Computed values

1. cleavage of the Si–Si bond in the Si cluster model Si(OH)3-SiH3 by aqueous OH⁻, 1 M etchant, 3 more waters treated explicitly, associative channel: DLPNO-CCSD(T)/CBS//B3LYP-D4 plus ωB97M-V/SMD solvation (remark: this method missed its lab check; the change with temperature is unreliable) log10 of the per-bond transition state theory rate in s⁻¹ at 80 °C in 1 M etchant 5.1
2. Si3Ge (P-4m2) with Sn on 0.694% of the Si sites (2.5×10²⁰ cm⁻³), ordered alloy, periodic array of neutral dopants, site beside 2 Si and 2 Ge, at the undoped r2SCAN lattice, site symmetry mm2, no spin-orbit coupling: TASK on r2SCAN geometries (remark: the same calculation in HSE06 missed its lab check; another form is close in energy, and other methods may prefer it) calculated doping-induced change in the separation of the host-like conduction and valence band edges -0.012 eV
3. gaseous Mo(MeCp)(CO)2(NO), name: dicarbonyl(methylcyclopentadienyl)(nitrosyl)molybdenum: ωB97M-V without VV10//ωB97X-D3(BJ) (remark: not checked against measurements) isotropic static electronic polarizability 22.3 Å3
4. surface reaction CH2C* + O* ⟶ CHC* + OH* on the Mo(111) slab: harmonic transition-state theory on rev-vdW-DF2 (remark: this method missed its lab check on barriers) log10 of the site-normalized forward rate constant in s⁻¹ at unit coverages, 200 °C 4.5, log10 of the site-normalized forward rate constant in s⁻¹ at unit coverages, 300 °C 5.9, log10 of the site-normalized forward rate constant in s⁻¹ at unit coverages, 400 °C 6.9, log10 of the reverse reaction rate per site in s⁻¹ at unit coverages and 300 °C 4.9